First-principles data

Q: What does DFT (PBEsol) give for Zn₇Sc₆ (R3̄m)?
A: The density of states within about 0.4 eV of the Fermi level is 1.076 states/eV per atom, the shear modulus (Hill average) is 33.59 GPa, the Young's modulus (Hill average) is 88.35 GPa, the elastic constant C11 is 122.4 GPa, the elastic constant C12 is 55.60 GPa and the elastic constant C13 is 60.15 GPa.

Q: What does r2SCAN meta-GGA give for IrLiCs₂O₆ (Fm3̄m)?
A: The formation energy is -1.09 eV per atom.

Task: estimate the TM result for SnGe6Se3Te4 (R3m) (remark: doubtful: it includes the strain energy of another functional's geometry).
Answer: formation energy -0.14 eV per atom

Q: What does EAM (force field) give for Ni₁₂CoFe₃ (P4/mmm)?
A: The elastic constant C44 is 117.8 GPa, the Poisson's ratio (Hill average) is 0.308, the longitudinal speed of sound in a polycrystal is 5.470 km/s, the transverse speed of sound in a polycrystal is 2.881 km/s and the elastic Debye temperature is 430.5 K.